First-principles data

Within DFT-PBE, a substitutional Ca impurity at the Sr site in SrGe₂ (P3̄m1, #164) (1 in 9) is found to have a substitution energy E_sub of 0.16 eV.